r2SCAN gives CsAsCl4 (Pbcm, orthorhombic) a mean atomic volume of 34.0 Å^3/atom.

HSE06 gives Ga2Mg2Se5 (P-3m1, trigonal) a calculated min. direct gap of 1.38 eV and a calculated band gap in the presence of spin-orbit coupling of 1.23 eV.

the RPA on the spins' coupling (on r2SCAN+U's orbitals) gives Cd2MnTe3 (I-4m2) a RPA ferromagnetic stabilization energy of -23 meV per magnetic atom and a single-anion-mediated magnetic coupling from the RPA of -5.6 meV.

diffusion Monte Carlo on cohesion (with LDA's fixed nodes) predicts that AlSrSiN3 (P21, monoclinic) has an atomisation energy per atom calculated with diffusion QMC of 5.521 eV/atom.